Calculated properties

r²SCAN run on single water molecule incorporated molecularly or as two hydroxyl groups in amorphous indium gallium zinc oxide (In:Ga:Zn = 1:4:1) (remark: a learned potential made the glass; not checked against measurements, and a related check on crystals missed) finished: σ(E_2OH − E_molecular) at sites beside voids = 0.32 eV